First-principles data

According to PBEsol with spin–orbit coupling, Pd3Te2 (Cmcm) has a resistivity rise at 300 K of 0.34 % per K, a resistivity at 77 K of 8.8 μΩ cm, a resistivity of 8nm wire along best of three axes at 300 K of 41 μΩ cm, a current weighted mean free path at 300 K of 3.6 nm, a Drude lifetime at 300 K of 5.9 fs and an electronic thermal conductivity by Wiedemann Franz at 300 K of 18 W/(m K).
According to PBEsol with spin–orbit coupling, Pt5Mg2B (I4mm) has a resistivity rise at 300 K of 0.36 % per K, a resistivity at 77 K of 3.3 μΩ cm, a resistivity of 8nm wire along best of three axes at 300 K of 29 μΩ cm, a current weighted mean free path at 300 K of 11 nm, a Drude lifetime at 300 K of 19 fs and an electronic thermal conductivity by Wiedemann Franz at 300 K of 42 W/(m K).
At the DFT (r2SCAN) level, Al3Zr4 (P6/mmm) shows a resistivity rise at 300 K of 0.37 % per K, a resistivity at 77 K of 3.0 μΩ cm, a current weighted mean free path at 300 K of 8.3 nm, a Drude lifetime at 300 K of 14 fs, an electronic thermal conductivity by Wiedemann Franz at 300 K of 32 W/(m K) and a plasma energy of 3.9 eV.
At the PBEsol with spin–orbit coupling level, Ir (P63/mmc) shows a resistivity rise at 300 K of 0.36 % per K, a resistivity at 77 K of 1.4 μΩ cm, a resistivity of 8nm wire along best of three axes at 300 K of 13 μΩ cm, a current weighted mean free path at 300 K of 5.5 nm, a Drude lifetime at 300 K of 8.4 fs and an electronic thermal conductivity by Wiedemann Franz at 300 K of 78 W/(m K).